Calculated properties

[HSE] monoclinic Ba₄Sr₂Ca₃ (space group C2/m, no. 12), (001)-oriented surface, 9.9 Å film (remark: doubtful: it includes the strain energy of another functional's geometry): E_surf = 0.33 J/m2
[optPBE-vdW] suredaite (PbSnS₃), (010)-oriented surface, 3.9 Å film (remark: doubtful: it includes the strain energy of another functional's geometry): E_surf = 0.25 J/m2
[r²SCAN] LaSbO4 (space group C2/c), (001) surface, 10.2 Å film: E_surf = 1.16 J/m2
[r²SCAN] MnP-type VS, (110)-oriented surface, 8.3 Å film (remark: doubtful: the cells may differ in a second way, such as a distortion that only some of them made, so their differences needn't come from the stated change): E_surf = 1.45 J/m2
[PET-OMat-S (machine-learned potential)] rhombohedral Co₄NiAl₃ (space group R3m, no. 160), (112̄0)-oriented surface, 3.9 Å film: E_surf = 1.78 J/m2
[SOGGA] monoclinic Sb₂Se₃ (space group P2₁/m, no. 11), (010)-oriented surface, 8.0 Å film (remark: doubtful: it includes the strain energy of another functional's geometry): E_surf = 0.32 J/m2
[r2SCAN+D4] Ba3LaO4 (space group I4/mmm), (100) surface, 13.4 Å film: E_surf = 0.46 J/m2
[PET-OMat-S (machine-learned potential)] tetragonal UCuBi₂ (space group P4/nmm, no. 129), (100)-oriented surface, 6.8 Å film (remark: not the ground state): E_surf = 0.68 J/m2